Simulation summary

[r2SCAN] NaInO2 (space group I-42d): orientationally averaged electronic relative permittivity εr,∞ = 3.444, direction-averaged n(0) = 1.856
[PET-OMat-S (machine-learned potential)] Ga5AlP4As2 (space group P3m1), ε_[11-20] = +1%, uniaxial: strain-induced change in total energy = 0.690 meV/atom, applied uniaxial stress (σ > 0 for tension) = 1.008 GPa